| Formula | Symmetry | Case | Functional | Remark | Result | expt. |
|---|---|---|---|---|---|---|
| hexagonal AuS | P6_3/mmc | - | PBEsol+D3(BJ) | - | atomic volume 17.7 Å³ per atom | - |
| rhombohedral CaPS3 | R-3 | +4.5% uniaxial strain along [1-100] | HSE06+D3 | - | atomic volume 24.9 Å³ per atom | - |
| AgAuGa2O4 | C2 | - | MACE-MPA-0+D3(BJ) (machine-learned potential) | - | atomic volume 16.1 Å³ per atom | - |
| rhombohedral Cm3CdO4 | R-3m | - | LDA (VWN) | - | magnetization M 0.00 μB per atom | - |
| cubic MnFe11Ir4 | Pm-3m | +1.6% biaxial strain in the (001) plane, other dimensions held | r2SCAN | - | mean distance to the closest neighbouring atom 2.568 Å; shortest center-to-vertex distance in the Ir coordination polyhedron 2.553 Å; maximum distance from Ir to its first-shell neighbors 2.596 Å | - |
| MoS2 | P-6m2 | - | r²SCAN+D3(BJ) | - | optical absorption threshold at 10 per micron 1.939 eV; reflectivity at 589 nm 37.13 %; 589 nm refractive index 4.035; extinction coefficient k at 589 nm 0.566; 193 nm refractive index 1.733; extinction coefficient k at 193 nm 2.389 | MoS2 (hexagonal, P63/mmc): refractive index 4.7 (at 589 nm, single value for anisotropic crystal) |
| rhombohedral Ir3CuAl3 | R3m | -2.4% biaxial strain in the (10-10) plane | r2SCAN | - | atomic volume 13.7 Å³ per atom | - |
| tetragonal RuPt | P4/mmm | +1.12% shear strain between [001] and [100] | PET-OMAD-S (machine-learned potential) | without LO-TO splitting | highest phonon wavenumber at q = 0 (without LO–TO splitting) 207 cm-1 | - |
| triclinic C10H8Br2F2N2Pd | P-1 | at 1 GPa | r²SCAN+rVV10 | - | effective mass of electrons 1.68 m₀ | - |
| tetragonal UPt2In | I4/mmm | +2% biaxial strain in the (001) plane | PBEsol | - | magnetization M 0.00 μB per atom | - |
| orthorhombic NiRhAl4 | Cmmm | - | PBEsol | - | atomic volume 13.6 Å³ per atom | - |
| tetragonal Co3Pt2Pd2Ni | P-4m2 | - | MACE-MPA-0 (machine-learned potential) | - | incompressibility 207 GPa | - |
| orthorhombic ordered Cs0.5Rb1.5PBr5 | Pmm2 | at 1.5 GPa | r²SCAN+D3(BJ) | doubtful | effective mass of electrons 0.54 m₀ | - |
| Be5Fe | F-43m | +1.5% uniaxial strain along [001] | optB88-vdW+SOC | - | magnetization M 0.23 μB per atom | - |
| 4H-SnS2 | P6_3mc | +2% uniaxial strain along [11-20] | DD-r²SCANH | - | optical absorption threshold at 10 per micron 3.439 eV; reflectivity at 589 nm 20.99 %; 589 nm refractive index 2.691; extinction coefficient k at 589 nm 0.000; 193 nm refractive index 3.243; extinction coefficient k at 193 nm 1.627 | unstrained SnS2 (P-3m1): refractive index 2.85 (in the basal plane) |
| cubic TaMnCoAl | F-43m | +2.4% biaxial strain in the (110) plane, other dimensions held | HSE06 | - | theoretical minimum direct band gap 1.339 eV; strain energy per atom 24.69 meV/atom; mean in-plane stress (negative in compression) 12.23 GPa | - |